We ran DFT (r2SCAN) on Sn2Si2GeC3 (R3m) (remark: doubtful: it includes the strain energy of another functional's geometry) and found that its energy of mixing from SnSiGe2 and SnSiC2 in the R3m structure is 98.26 meV/atom.